Relaxed structures from a DFT study of the etch step (*Ge)(*GeH)(*Si)Si(OH) + HF(g) + HF(g) → (*Ge)(*Si)SiF(OH) + *GeH2 + HF(g) (HF breaking the Si-Ge dimer bond, with a second HF as the proton's relay) on Si0.5Ge0.5(100), with OH on each dimer's Si and H on its Ge, on alternate sides of the row

They can include metastable forms, forms that only their symmetry keeps from distorting, and reference structures, such as a clean host or a free molecule. Many lattices were held, and may come from another functional. Learned potentials proposed many of the starting structures, and made any amorphous part.

A slab (2 F, 28 Ge, 26 H, 4 O and 28 Si atoms), relaxed in r2SCAN+rVV10 with the first 32 atoms held:
88
Lattice="11.0667 0 0 0 11.0667 0 0 0 27.5" pbc="T T F"
H 3.598 0.842 6.015
H 9.121 0.841 6.005
H 4.704 1.916 6.021
H 10.257 1.954 6.036
H 0.807 3.582 6.037
H 6.372 3.599 6.017
H 1.93 4.685 6.029
H 7.483 4.721 6.046
H 9.133 6.326 6.044
H 3.584 6.371 6
H 4.724 7.489 6.036
H 10.237 7.505 6.044
H 0.831 9.102 6.049
H 6.342 9.119 6.042
H 1.928 10.234 6.017
H 7.467 10.225 6.018
Ge 2.767 0 6.959
Ge 8.3 0 6.959
Si 0 2.767 6.959
Ge 5.533 2.767 6.959
Ge 2.767 5.533 6.959
Si 8.3 5.533 6.959
Si 0 8.3 6.959
Si 5.533 8.3 6.959
Si 1.383 1.383 8.343
Ge 6.917 1.383 8.343
Si 4.15 4.15 8.343
Ge 9.683 4.15 8.343
Si 1.383 6.917 8.343
Si 6.917 6.917 8.343
Ge 4.15 9.683 8.343
Ge 9.683 9.683 8.343
Si 2.716 2.813 9.675
Si 0.045 5.518 9.705
Ge 5.544 5.524 9.725
Ge 2.759 8.274 9.746
Si 8.254 8.303 9.692
Si 5.547 11.049 9.715
Ge 0 0.044 9.762
Ge 8.337 2.736 9.793
Ge 4.11 1.384 10.985
Ge 9.658 6.9 11.001
Si 1.351 4.128 11.133
Si 6.946 4.16 11.077
Si 1.395 9.696 11.059
Si 9.72 1.393 11.239
Ge 4.173 6.907 11.222
Ge 6.905 9.675 11.175
Ge 5.535 2.766 12.373
Si 8.284 5.536 12.391
Ge 11.053 8.325 12.378
Si 2.762 11.05 12.359
Si 0.026 2.765 12.59
Ge 2.72 5.488 12.604
Si 5.547 8.3 12.64
Ge 8.348 11.056 12.655
Si 1.441 1.277 13.817
Si 4.07 9.742 13.821
Ge 4.197 4.064 13.935
Ge 9.639 4.236 13.906
Si 6.997 6.856 13.864
Ge 1.302 6.982 13.927
Si 9.77 9.594 13.94
Ge 6.845 1.448 13.958
Si 4.989 0.424 15.065
Ge 3.25 2.155 15.145
Si 5.994 5.12 15.105
Ge 2.255 8.878 15.138
Si 0.484 10.599 15.091
Ge 7.736 3.364 15.211
Si 10.584 6.037 15.191
Ge 8.822 7.755 15.169
H 2.843 2.47 16.605
O 5.383 5.652 16.587
H 8.398 8.143 16.6
H 2.672 8.539 16.585
O 5.368 10.858 16.601
O 11.059 11.055 16.609
H 8.12 3.004 16.659
F 2.85 5.463 16.675
H 3.815 5.544 16.706
O 11.016 5.632 16.727
H 5.605 6.572 16.816
F 5.634 8.375 16.827
H 5.533 9.339 16.78
H 0.902 5.573 16.892
H 0.594 0.545 17.113
H 5.91 0.342 17.177
